Simulation summary

r²SCAN predicts that AlKLa4O20Ta4Ti [P-1] has a calculated band gap of 3.48 eV.
the study of adsorption in the RPA (on RPBE's orbitals and structures) predicts that a (110) slab of CHfNZr [P4/mmm] (sites: 2) has an energy of CO on one atom less that at its best other site, in the RPA of -0.08 eV.
r²SCAN predicts that AlMo3Ti2 [P-3m1] has a density of 7.34 g/cm³, a cohesive energy of 4.99 eV/atom and a states at Fermi level of 1.425 per eV per atom.
r²SCAN gives a (041) slab of BiCLa3 [Cmmm] a surface energy of 0.66 J/m2.
r²SCAN+rVV10 gives 2H-SSeW a shear modulus of 41 GPa and a Young's modulus of 100 GPa.
r²SCAN+rVV10 gives GaMgPSe [R3m] a density of 3.69 g/cm³, an energy above competing phases of 131 meV/atom and a cohesive energy of 3.64 eV/atom.
r²SCAN gives Fe6GaGe [Fm-3m] a magnetic moment of 1.87 μB/atom.
RPBE predicts that OsSc2 [I4/mmm] (compare: mixture) has a volume in RPBE of 20.90 Å³ per atom and a formation energy in RPBE of -0.376 eV per atom.
HSE gives β-AuSe a calculated least direct gap of 1.35 eV.
r²SCAN+U predicts that Mo3Na2Ni2O12 [C2/c] has an energy of the cheapest swap of two unlike atoms of 0.66 eV.
r²SCAN gives Ni2Y [P6/mmm] a largest atomic moment of 0.40 μB, a magnetisation of 0.00 T, a size of the spin polarisation at Fermi level of 0.00 % and a lead of parallel spins over the best other order of -4 meV per magnetic atom.
revTPSS gives Cs2F4Sr [I4/mmm] a density of 4.16 g/cm³.
r²SCAN predicts that Ni2SbZr [P63/mmc] has a magnetic moment of 0.00 μB/atom.
HSE predicts that KGdO2 [R-3m] has a calculated band gap of 5.30 eV.
r²SCAN+rVV10 gives As24Si20Sn [C2/m] a formation energy of -0.07 eV/atom.
r²SCAN+rVV10 predicts that Mg4SSe3 [Cmmm] has a volume of 19.5 Å³/atom.